compound & space group & case & theory & remark & result \\
\hline
orthorhombic (Pca2_1) ZrO$_2$(001) ferroelectric capacitor with Ti-terminated TiN(111) electrodes at zero bias & - & 8 cation planes thick, rock-salt TiN strained to fit the film, abrupt single-domain model, polarization counted from cubic fluorite & r2SCAN+rVV10 & this method missed its lab check; a band edge is near the Fermi level in r2SCAN+rVV10, so carriers may spill into the film; electrons in the film probably pin an interface's barrier; includes any change in the interface's bonding & Δφ$_{Bn}$ on switching P from pointing toward the electrode to pointing away from it 0.58 eV \\
Ni(CH$_2$CHCH) adsorbate on delta-Ni$_2$Si(100) indexed with b < a < c, Ni termination, precovered with SiCl at 8.6 nm⁻² & - & 1.05 nm² cell & rev-vdW-DF2 & the layer rearranges into a higher form than its reference, and a lower one may exist; the layer has a lower arrangement that the search missed & longest C-C bond length in the adsorbate 1.43 angstrom \\
amorphous Si3N4 with 4.3 F and 4.3 NH per nm² & - & etch step (*N)SiF3 + CHF3(g) → *N(CHF2) + SiF4(g) (CHF3 breaking the last Si-N back bond; once the site has reacted with 2 HF), at the Si that starts bonded to F at 1.57, F at 1.58, F at 1.58 and N at 1.67 Å, whose 1.67 Å bond breaks, 1.16 nm² cell & r2SCAN+rVV10 & its edge-sharing tetrahedra may be unusually reactive; one patch of a glass that a learned potential made; one site of one small amorphous model; the surface is metastable, as it has a lower form & top of the slab's occupied states relative to vacuum at the end of the step, with any evolved gas removed -5.98 eV; vacuum-referenced energy of the slab's lowest unoccupied state after reaction and desorption of any volatile product -1.74 eV; outward dipole difference per cell, μ$_{final}$ − μ$_{initial}$, between the surfaces after and before the step, with any gaseous product desorbed 0.13 e Å \\
a shorted capacitor of polar (Pca21) Hf0.5Zr0.5O2 (001) between Mo(110) electrodes & - & 8 cation planes thick, ordered alloy, bcc Mo strained to fit the film, abrupt single-domain model, polarization counted from cubic fluorite, with Mg in place of all the outermost cations and 1 O removed for each outermost cation at its top interface, polarized toward the top interface & PBEsol with a finer k-mesh on r2SCAN+rVV10 geometries & the same calculation in HSE06 missed its lab check; the film became distorted at an interface & n-type Schottky barrier with polarisation pointing away from the interface 1.46 eV; conduction-band offset from the electrode Fermi level (P toward the interface) 2.05 eV; hole Schottky barrier height with polarization pointing away from the interface 2.58 eV; p-type SBH (polarization into the interface) 1.99 eV \\
α-cristobalite SiO$_2$(101) with a single-silanol surface concentration of 4.9 × 10¹⁴ cm⁻² & - & reaction O-Ta(NMe2)4* + NH2 → O-Ta(NMe2)3(NMeCH2)* + NH3 (hydrogen abstraction by a radical; following O-H* + Ta(NMe2)5 → O-Ta(NMe2)4* + HNMe2; the grafted Ta is bonded to one O of the surface), 1.63 nm² cell & r2SCAN+rVV10 & - & ΔZPE (adsorbed reactants → transition state) -0.01 eV; ZPE contribution to the barrier height measured from the separated reactants 0.02 eV; zero-point contribution to the reaction energy, with reactants and products each at infinite separation 0.05 eV \\
reaction TiCl4(g) + 5/2 SiH3N(CH3)2(g) → TiSi2(s) + 5/2 CH3NCH2(g) + 1/2 SiCl2(g) + 7/2 H2(g) + 3 HCl(g) & - & - & RPBE//rev-vdW-DF2 & this method missed its lab check, putting depositions too far uphill & ΔE$_{el}$ for the reaction 6.03 eV; ΔG$_{rxn}$ (200 °C, each gas at 1 bar) 1.85 eV; ΔG$_{rxn}$ (300 °C, each gas at 1 bar) 1.10 eV; ΔG$_{rxn}$ (400 °C, each gas at 1 bar) 0.35 eV \\
Sc substitutional at the S site of freestanding single-layer 2H-MoS$_2$ & - & - & r2SCAN+rVV10 & - & stable defect charge q (E$_F$ = midgap) 0.00 e \\
rhombohedral Bi2Te3 & R-3m & Mn on Bi's site & DD-RSH-CAM & a further charge may be stable; this method missed its lab check & upper limit of the stable charge-state range 0.00 e; lowest value of q among the stable charge states -1 e \\